Computed values

Within r²SCAN+rVV10, R-3c Ni3C(01-12) on Pm-3m PdCu3(111) is found to have a work of separation (WoS) of 3.84 J m⁻², a closest atomic contact across the interface of 2.37 Å and a CPD of -0.0321 eV.
BeO(112̄0) [P6₃mc] covered by SrBi₂O₄(100) [C2/m] was studied in r²SCAN+rVV10, where its work of separation (WoS) equals 0.409 J m⁻², its closest atomic contact across the interface equals 1.74 Å and its interface dipole barrier equals -1.18 eV.
P63/mmc Mg(10-10) on Ia-3 Dy2O3(110) was studied in r²SCAN+rVV10 (remark: this method failed a lab check: work of separation), where its work of separation (WoS) equals 1.29 J m⁻².
Within r²SCAN+rVV10, P6/mmm MgB2(0001) on R-3 CaSnO3(0001) (remark: this method failed a lab check: work of separation) is found to have a work of separation (WoS) of 1.58 J m⁻².
Within r²SCAN+rVV10, CaZrO₃(010) [Pnma] covered by Cu₂CdSnS₄(001) [I4̄2m] is found to have a work of separation (WoS) of 0.855 J m⁻², a closest atomic contact across the interface of 1.95 Å and an interface dipole barrier of 0.211 eV.
MnF₂(101) [P4₂/mnm] covered by BaAg₂(011) [Imma] was studied in r²SCAN+rVV10 (remark: this method failed a lab check: work of separation), where its work of separation (WoS) equals 0.697 J m⁻².
Within r²SCAN+rVV10, Fm-3m DyH2(111) on P63mc PbI2(0001) [4H polytype] (remark: this method failed a lab check: work of separation) is found to have a work of separation (WoS) of 0.262 J m⁻².
Within r²SCAN+rVV10, Cu(111) [Fm3̄m] covered by Pt(111) [Fm3̄m], lattice match 3 is found to have a work of separation (WoS) of 4.10 J m⁻², a closest atomic contact across the interface of 2.42 Å and a CPD of 0.770 eV.
Within r²SCAN+rVV10, MgSe₂(100) [Pa3̄] covered by Si(111) [Fd3̄m] is found to have a work of separation (WoS) of 1.43 J m⁻², a closest atomic contact across the interface of 2.27 Å and an interface dipole barrier of 0.689 eV.
Within r²SCAN+rVV10, CdSe(100) [F4̄3m] covered by BiOCl(001) [P4/nmm] is found to have a work of separation (WoS) of 0.222 J m⁻², a closest atomic contact across the interface of 3.14 Å and an interface dipole barrier of -0.265 eV.
Within r²SCAN+rVV10, R-3m Ti5Al2C3(0001) on Fddd TiSi2(001) is found to have a work of separation (WoS) of 4.15 J m⁻², a closest atomic contact across the interface of 2.51 Å and a CPD of 1.01 eV.
HfSe₂(0001) [P3̄m1] covered by NdCd(110) [Pm3̄m] was studied in r²SCAN+rVV10 (remark: this method failed a lab check: work of separation), where its work of separation (WoS) equals 1.32 J m⁻².
Ag₃AsS₃(112̄0) [R3c] covered by Ag(110) [Fm3̄m] was studied in r²SCAN+rVV10 (remark: this method failed a lab check: work of separation), where its work of separation (WoS) equals 1.33 J m⁻².
Within r²SCAN+rVV10, ThSe(100) [Fm3̄m] covered by ScRh₃(100) [Pm3̄m], lattice match 2 is found to have a work of separation (WoS) of 3.57 J m⁻², a closest atomic contact across the interface of 2.39 Å and a CPD of 2.27 eV.
Within r²SCAN+rVV10, CaO(100) [Fm3̄m] covered by NdTe(100) [Fm3̄m] (remark: this method failed a lab check: work of separation) is found to have a work of separation (WoS) of 0.502 J m⁻².
Within r²SCAN+rVV10, GaAs(100) [F4̄3m] covered by CsBr(110) [Pm3̄m] is found to have a work of separation (WoS) of 0.337 J m⁻², a closest atomic contact across the interface of 2.52 Å and an interface dipole barrier of -1.22 eV.